Compound, Space group, System, Theory, Remark, Result
cubic Ir (iridium), "Fm-3m, cubic", "interstitial C at the 1/2⟨110⟩ edge dislocation, b = 1/2⟨110⟩, line direction ⟨112⟩, slip plane (111), defect spacing of 9.4 Å along the line", r2SCAN on PBEsol geometries, this method missed its lab check in other metals, "Eb to the dislocation, positive if attractive 1.85 eV"
the gas-phase dissociative ionization e⁻ + Co(allyl)(CO)3 → Co(CO)3 + allyl⁺ + 2 e⁻, -, -, ωB97M-V//ωB97X-D3(BJ), not checked against measurements; the double hybrid and the other functionals disagree, thermodynamic threshold energy at 0 K 10.12 eV
NH2-terminated α-cristobalite SiO2(101) (4.9 NH2/nm²), -, "Hf atom (in Cl3Hf; bonded to 3 Cl, and to 3 N of the surface) of the adsorbed product of the step N-H* + HfCl4 → N-HfCl3* + HCl, θ = 0.61 nm⁻²", HSE06 ΔSCF on r2SCAN+rVV10 geometries, "not checked against measurements; one of several forms of this termination; the surface is metastable, as it has a lower form; the product may have lower forms; less sure for a transition metal in a compound", ΔBE(Hf 4f7/2) vs. gas-phase HfCl4 (reference Hf bonded to 4 Cl) -3.20 eV
4H-silicon carbide, -, "Br-on-C substitution (BrC), 4H structure, h site of the C sublattice, defect charge +3, 1 × 10^20 defects per cm³, scattering by free carriers omitted", PBEsol (partly with r2SCAN force constants) + T-matrix and Boltzmann transport, "the same calculation in r2SCAN missed its lab check on dopants that give free carriers; from a small supercell, whose images affect the defect strongly", average phonon-defect scattering rate at 2 THz due to the mass difference only 0.57 ns⁻¹; average phonon-defect scattering rate at 3 THz due to the mass difference only 3.9 ns⁻¹; average phonon-defect scattering rate at 4 THz due to the mass difference only 20 ns⁻¹; average phonon-defect scattering rate at 6 THz due to the mass difference only 270 ns⁻¹; average phonon-defect scattering rate at 8 THz due to the mass difference only 84 ns⁻¹; average phonon-defect scattering rate at 12 THz due to the mass difference only 70 ns⁻¹